First-principles data

At the DFT-r2SCAN level, CeHf2O6 in Pca21 shows a formation energy from the elements of -3.71 eV atom⁻¹.
At the DFT-r2SCAN level, NaSrAg2As2 in P-3m1 shows a formation energy from the elements of -0.58 eV atom⁻¹.
At the DFT-PBEsol level, LaRh2Si2 in I4/mmm shows a formation energy from the elements of -1.11 eV atom⁻¹.
At the r2SCAN+rVV10 level, KAs2F7 in Fmm2 shows a formation energy from the elements of -2.46 eV atom⁻¹.
At the DFT-r2SCAN level, Na2BaSn in Pmmn shows a formation energy from the elements of -0.43 eV atom⁻¹.
According to DFT-r2SCAN, LiCaPb in P-6m2 has a formation energy from the elements of -0.58 eV atom⁻¹.
At the DFT-PBEsol level, Li2Sr2MoN4 in P-1 shows a formation energy from the elements of -0.81 eV atom⁻¹.
At the DFT-r2SCAN level, NaLuRuH6 in F-43m shows a formation energy from the elements of -0.57 eV atom⁻¹.
At the DFT-PBEsol level, ThAgPb in P6_3mc shows a formation energy from the elements of -0.26 eV atom⁻¹.
According to DFT-r2SCAN, Zr7Rh3 in P63mc has a formation energy from the elements of -0.53 eV atom⁻¹.
According to DFT (LDA), Ag2PdCl6 in R-3 has a formation energy from the elements of -0.61 eV atom⁻¹.
At the r2SCAN+D4 level, titanium nitride fluoride in P4/nmm shows a formation energy from the elements of -2.40 eV atom⁻¹.
At the DFT-r2SCAN level, CaNiBi in F-43m shows a formation energy from the elements of -0.42 eV atom⁻¹.
According to r2SCAN+D4, Hg2CdBr2F4 in P-3m1 has a formation energy from the elements of -1.48 eV atom⁻¹.
At the DFT-r2SCAN level, RuRhSb2 in P2_1/m shows a formation energy from the elements of -0.38 eV atom⁻¹.
At the DFT-r2SCAN level, BaP2O5F2 in C2 shows a formation energy from the elements of -2.80 eV atom⁻¹.